First-principles data

- monoclinic HfO2 in P21/c, interstitial H next to interstitial H, net spin 1 μB at charge -1 and 0 μB at charge -2, in a metastable form at charge -1: HISS (remark: one charge is never the lowest (negative U); it has rearranged away from the named sites; the pair isn't bound at some charges; the host also self-traps holes; such values missed their lab check) classical (Franck-Condon) emission energy for radiative hole capture at charge -2 1.57 eV, vertical photoionisation energy for hole release from charge state -1 5.55 eV
- 4H-carborundum, Ti_Si-V_C complex, on the hexagonal site of C and the quasi-cubic site of Si, net spin 0 μB at charge +2 and 1 μB at charge +1: HISS (remark: such values missed their lab check) Eem for electron capture at q = +2 (vertical, if radiative) 2.10 eV, E_opt (vertical), electron photoionization to the conduction band from charge +1 3.01 eV, classical (Franck-Condon) emission energy for radiative hole capture at charge +1 0.67 eV, vertical photoionisation energy for hole release from charge state +2 1.58 eV
- β-Ga2O3 in C2/m, As on O's site, on the O site with 3 Ga neighbours at a mean 1.87 Å, net spin 0 μB at charge +1 and 1 μB at charge 0, in a metastable form at charge 0: DD-r2SCAN (remark: one charge is never the lowest (negative U); the host also self-traps holes; such values missed their lab check) classical (Franck-Condon) emission energy for radiative hole capture at charge 0 2.41 eV
- gallium mononitride, Li_Ga-V_N complex, net spin 1 μB at charge 0 and 0 μB at charge -1, in a metastable form at charge -1: r²SCAN (remark: one charge is never the lowest (negative U); such energies were too low in their lab check) Eem for electron capture at q = 0 (vertical, if radiative) 0.76 eV, vertical photoionisation energy for hole release from charge state 0 1.61 eV